Simulation summary

| Crystal | Case | Theory | Remark | Result |
|---|---|---|---|---|
| C at the (11-22)[1-100] symmetric tilt grain boundary in hcp Ru | 1.06 solute atoms per nm² | r2SCAN meta-GGA | this method missed its lab check | lowest segregation energy E_seg,min with respect to the most stable solute site in bulk Ru (negative if bound) -0.87 eV |
| β-Si3N4(0001) with 6.0 NH2 and 6.0 NH per nm² | etch step (*N)2(*NH)Si(OH) + HF(g) + H2O(g) → (*N)2SiF(OH)···*NH2 + H2O(g) (HF adding across the Si-N back bond (to *NH), with H2O as the proton's relay), 1.50 nm² cell | r²SCAN+rVV10 | - | d(Si–F) of the new bond in the product 1.76 Å; d(N–H) of the new bond in the product 1.06 Å |